DFT results

When FeP (Pnma) is measured, a = 5.79 Å (oP8, on the paper's own axes) and the density is 6.24 g/cm³ (X-ray). Calculations on MnP-type FeP (#62) with PBE yield a cell length a of 5.159 Å, a lattice constant b of 3.049 Å, a cell length c of 5.771 Å, a density ρ of 6.353 g/cm3, a ⟨d_NN⟩ of 2.227 Å and a shortest P nearest-neighbour distance of 2.227 Å.

Calculations on Pt3Cu (Pmmm) with PBE yield a cell length a of 2.764 Å, a lattice constant b of 3.907 Å, a cell length c of 5.483 Å, a density ρ of 18.19 g/cm3, a ⟨d_NN⟩ of 2.709 Å and a shortest Pt nearest-neighbour distance of 2.676 Å.

When GaCuO2 (R-3m) at ambient pressure is measured, the density is 6.034 g/cm³ (X-ray). Calculations on GaCuO2 (#160) (at 1.5 gigapascals) with PBE yield a cell length a of 3.281 Å, a cell length c of 15.90 Å, a density ρ of 5.554 g/cm3, a ⟨d_NN⟩ of 1.919 Å, a shortest Ga nearest-neighbour distance of 1.859 Å and a maximum distance from Ga to its first-shell neighbors of 1.980 Å.

With rev-vdW-DF2, we obtain for GePbCSn (P3m1) (at 2 GPa) a cell length a of 3.588 Å, a cell length c of 15.97 Å, a density ρ of 7.655 g/cm3, a ⟨d_NN⟩ of 2.439 Å, a shortest C nearest-neighbour distance of 2.141 Å and a maximum distance from C to its first-shell neighbors of 2.264 Å.

Calculations on PbSrRu2O6 (Fm-3m) (at 6 GPa) with PBEsol yield a cell length a of 7.773 Å, a density ρ of 8.387 g/cm3, a ⟨d_NN⟩ of 2.104 Å, a shortest Pb nearest-neighbour distance of 2.748 Å, a maximum distance from Pb to its first-shell neighbors of 2.748 Å and a ΔV/V_0 of -2.858 %.

With PBE, we obtain for Y2GeSiO7 (#6) (biaxial ε_∥ = +2%, (001) plane) a cell length a of 5.314 Å, a lattice constant b of 8.321 Å, a cell length c of 7.410 Å, a density ρ of 4.202 g/cm3, a ⟨d_NN⟩ of 1.788 Å and a shortest Y nearest-neighbour distance of 2.199 Å.

Calculations on GeSi2 (#164) (biaxial ε_∥ = +2%, (0001) plane) with PBEsol yield a cell length a of 3.973 Å, a cell length c of 9.447 Å, a density ρ of 3.312 g/cm3, a ⟨d_NN⟩ of 2.375 Å, a shortest Si nearest-neighbour distance of 2.352 Å and a maximum distance from Si to its first-shell neighbors of 2.421 Å.

Calculations on CuScKO3 (#44) with PBEsol yield a cell length a of 3.207 Å, a lattice constant b of 3.894 Å, a cell length c of 11.62 Å, a density ρ of 4.475 g/cm3 and a ⟨d_NN⟩ of 1.988 Å.